Compound; System; Functional; Remark; Vacuum level (VL) shift due to the adsorbate, referenced to the adsorbate-free surface [eV]
surface-hydroxylated m-HfO2(-111) (2.3 OH_t and 2.3 OH_br per nm²); adsorbed product of the step O-MoCl4* + H2O → O-MoCl3(OH)* + HCl (earlier: MoCl5 binds at O-H and loses Cl as HCl), θ = 0.76 nm⁻²; r²SCAN on r²SCAN+rVV10 geometries; the product may have lower forms; 0.36
bare amorphous Al2O3; intact adsorbed HNMe2, coverage 0.90 per nm²; r²SCAN on r²SCAN+rVV10 geometries; one small patch, and a learned potential made the glass; -1.35
α-quartz SiO2(0001) with 9.7 geminal silanols per nm²; intact adsorbed acetic acid, coverage 0.70 per nm²; r²SCAN on r²SCAN+rVV10 geometries; -; -0.61
β-Si3N4(0001) slab terminated by 6.0 NH2 and 6.0 NH per square nanometer of surface; intact adsorbed BuOH, θ = 0.67 nm⁻²; r²SCAN on r²SCAN+rVV10 geometries; -; 0.18